r2SCAN, of the electrons alone run on Sc(SCN)Cl2 (space group No. 2) finished: birefringence δ = 0.429, refractive index n = 1.840
r2SCAN+rVV10 run on LiMgCl3 (space group C2/m) finished: cell volume per atom = 20.0 Å^3/atom
r2SCAN+rVV10 run on MgInCl3 (space group Pm-3m) finished: magnetic moment per atom = 0.00 μB per atom
DFT (r2SCAN) run on Cu3MgS8 (space group C2/m) finished: formation energy from the elements = -0.38 eV atom⁻¹